Computed values

Crystal  Case  Functional  Remark  Result
gas-phase dissociative ionization e⁻ + AlMe2(OH) → AlMe2⁺ + OH + 2 e⁻  -  ωB97M-V//ωB97X-D3(BJ)  not checked against measurements  0 K thermochemical threshold energy 11.67 eV
gas-phase reaction AlBr3(SMe2) → AlBr3 + Me2S  -  ωB97M(2)//PBE0-D3(BJ)  this method missed its lab check  bond-breaking enthalpy at 298 K 120.4 kJ/mol
amorphous InGaZnO4 (cooled at 270 K/ps)  O atom (bonded to 3 Ga; 3.06 Å from the defect) at an O vacancy holding one H (charge -1; as H on metal; the missing O was bonded to 2 In and 1 Ga; nearest metals Ga at 1.6 Å, In at 2.1 Å, In at 2.7 Å, Ga at 3.5 Å and Ga at 3.6 Å)  r2SCAN meta-GGA  not checked against measurements; a learned potential made the glass; it may ionize in a larger cell; metals trap two of the electrons, and in HSE06 such forms are almost never as stable as charge +1; without the cell's charged background, about 0.2 eV higher per unit of positive charge; with the core hole its sign may differ  O 1s XPS binding energy shift (initial-state approximation) referenced to the mean of all O sites in the defect-free film 0.43 eV; change in the atom's initial-state O 1s binding energy on introducing the defect -0.47 eV
gas-phase reaction HF + Si(OCH3)(OSiH3)3 → Si(OH)(OSiH3)3 + CH3F  second reactant: a molecular model of a methoxy group; surface modeled: silica  r²SCAN-D4//ωB97X-D3(BJ)  not checked against measurements  298 K reaction enthalpy -3.8 kJ/mol